Calculated properties

formula	symmetry	case	experiment	method	remark	net spin moment [Bohr magnetons per atom]
Cu<sub>3</sub>TaNbO<sub>8</sub>	P1, #1	-	-	r²SCAN	not the ground state	0.2
NiAgCu<sub>5</sub>(100) surface	I4mm, #107	3.9 Å film	-	HSE06	-	0.1
Fe<sub>3</sub>Al<sub>2</sub>Ge(10-10) surface	P6<sub>3</sub>/mmc, #194	4.2 Å film	-	r²SCAN	-	1.3
Cr4AgZnTe4Se4	Imm2	-	-	r2SCAN+rVV10	-	0.8
PdCuBr<sub>6</sub>	C2/m, #12	two-dimensional structure, 1 layer	-	r2SCAN+D3(BJ)	-	0.1
BaGd<sub>2</sub>PdO<sub>5</sub>	P4/mbm, #127	-	-	HSE06	-	1.6
Co<sub>2</sub>Pd<sub>2</sub>Ni<sub>5</sub>	-	(100) slab, about 10 Å thick (on the ordered crystal's own axes), with Pt for the outermost Co	-	GGA-PBEsol	-	0.7
Fe<sub>2</sub>Co<sub>2</sub>PtNi(10-10) surface	P-3m1, #164	7.0 Å film	-	WC	doubtful: the cells may differ in a second way, such as a distortion that only some of them made, so their differences needn't come from the stated change	1.6
beta-RbCrCl<sub>3</sub>(100) surface	-	18.0 Å film	-	r2SCAN+rVV10	not the ground state	0.8
orthorhombic BiFeO<sub>3</sub>	-	-	BiFeO3 (perovskite): saturation moment per atom = 0.01 μB (in a saturating field, 5 K, weak ferromagnetism of canted antiferromagnet, epitaxial film, SQUID magnetometry)	LDA	not the ground state	0.6
SrCoAsO6	P312	(11-20) surface, 9.7 Å film	-	PBEsol+U	-	0.2
TiAu3Zn2	P4/mmm	(110) surface, 4.3 Å film	-	GGA-PBEsol	-	0.2
CsCaMnCl<sub>6</sub>(100) surface	C2, #5	3.5 Å film	-	LDA	-	0.4
GdNbO4	I41/amd	-	-	GGA-PBEsol	-	1.2
Ti<sub>3</sub>VS<sub>8</sub>	Immm, #71	-	-	r²SCAN	-	0.1
Rb2NiCl5	I4mm	(100) surface, 10.5 Å film	-	LDA	-	0.1
Fe<sub>10</sub>Ga<sub>5</sub>Sn	Immm, #71	-	-	r²SCAN	-	1.6
Li3CeBi2	P-3m1	-	-	PBEsol+D3(BJ)	-	0.2
MnCo<sub>5</sub>Ga<sub>2</sub>(100) surface	I4/mmm, #139	6.0 Å film	-	HISS	-	1.7
Fe<sub>3</sub>Ni<sub>2</sub>Cu	C2, #5	-	-	GGA-PBEsol	-	1.5
MnAl<sub>3</sub>(100) surface	P4<sub>2</sub>/mnm, #136	12.4 Å film	-	GGA-PBEsol	-	0.2
AgNiO2	-	(001) film, about 7 Å thick (on the ordered crystal's own axes), with Cu for the outermost Ag	-	GGA-PBEsol	-	0.2
Mn3N2	-	(101) film, about 11 Å thick	-	vdW-DF-C09	not the ground state	1.0
Cr2CoB2	P4/mbm	(101) surface, 7.8 Å film	-	r2SCAN+rVV10	-	1.0
Co<sub>3</sub>Pd(111) surface	Pm-3m, #221	4.1 Å film	-	GGA-PBEsol	-	1.4
Pt<sub>5</sub>Ni(010) surface	Cmmm, #65	5.8 Å film	-	PBEsol+SOC	-	0.2
In<sub>2</sub>VO<sub>5</sub>(010) surface	Cmcm, #63	10.7 Å film	-	HSE06	-	0.1
NdTeCl	P4/nmm	-	-	SCAN+rVV10	-	1.0
KAgReBrCl5	P1	-	-	r2SCANh	-	0.3
NaLiMgCoF<sub>6</sub>	R3, #146	-	-	HSE06	-	0.3
FePt<sub>4</sub>Ni<sub>4</sub>	I4/mmm, #139	-	-	HSE06	-	1.0
K<sub>3</sub>NiO<sub>2</sub>(100) surface	P4<sub>2</sub>/mnm, #136	9.0 Å film	-	r²SCAN	-	0.2